At the rVV10 level, a sheet of LuOBr (space group R-3m) (2 layers) shows a calculated smallest direct gap of 3.690 eV.

At the AM05 level, neutral In_Ga in rhombohedral In3GaP2Sb2 (space group R3m, no. 160) (32-atom simulation cell) shows a density of states within about 0.4 eV of the Fermi level of 0.044 states/eV per atom.

According to PET-OMat-S (machine-learned potential), the (11-20) facet of trigonal K3Na3Bi2 (space group P3m1, no. 156) (5.6 Å thick film) has a surface energy of 0.19 J/m2.

According to r²SCAN, orthorhombic Hf5ZrVSb2 (space group Amm2, no. 38) has a density of states within about 0.4 eV of the Fermi level of 0.706 states/eV per atom, a shear modulus (Hill average) of 52.42 GPa, a Young's modulus (Hill average) of 136.8 GPa, a highest zone-centre vibration of the computed cell of 287.3 cm⁻¹, an energy of mixing from Zr6VSb2 and Hf6VSb2 in the P-62m structure of 11.94 meV/atom and a Poisson's ratio (Hill average) of 0.304.

At the r²SCAN level, orthorhombic Ag7AuSn (space group Imm2, no. 44) shows a mean distance from Ag to its 12 nearest neighbours of 2.937 Å.

At the DFT-LDA level, the (100) facet of tetragonal RhNi (space group I41/amd, no. 141) (3.6 Å thick film) shows a calculated band gap of 0.00 eV.

At the r²SCAN level, hexagonal Ru5Ni3 (space group P-6m2, no. 187) shows a lattice constant a of 2.659 Å, a lattice constant c of 16.39 Å, a density of 11.27 g/cm³, a mean distance to the nearest neighbour of 2.551 Å and a shortest distance between two atoms of 2.525 Å.

At the AFQMC level, cubic MgBeC (space group F-43m, no. 216) shows a bulk modulus of 133 GPa.

According to DFT-LDA, neutral V_O in trigonal SrPbTeO6 (space group P312, no. 149) (pure-element reservoirs, 27-atom supercell) (remark: doubtful: it includes the strain energy of another functional's geometry) has a defect formation energy of 2.97 eV.

According to r²SCAN, the (001) surface of MgYPd (space group Pnma) (17.1 Å film) has a density of states within about 0.2 eV of the Fermi level of 0.679 states/eV per atom.

At the GAM level, the (001) surface of HfPo (space group Fm-3m) (5.9 Å film) shows a surface energy of -1.09 J/m2.

At the DFT-LDA level, triclinic Zr3S2Te2Se2 (space group P1, no. 1) (remark: doubtful: it includes the strain energy of another functional's geometry) shows an energy of mixing from Zr3S2Se4 and Zr3S2Te4 in the R3 structure of 9.632 meV/atom.